{"formula": "NaInGe2Cl8", "sg": "P-1", "xc": "r2SCAN+rVV10", "hole effective mass along a direction 21° from [01−1] [mₑ]": 1.1, "effective mass of holes at 18° to the bc-plane normal [mₑ]": 2.8, "hole effective mass along a direction 13° from [011] [mₑ]": 6.4}
{"formula": "Rb3Sr2PuO6", "sg": "C2/m", "xc": "r²SCAN", "m_h* along b [mₑ]": 7.3, "effective mass of holes at 15° to the bc-plane normal [mₑ]": 12, "hole effective mass at 15° from the c axis [mₑ]": 35}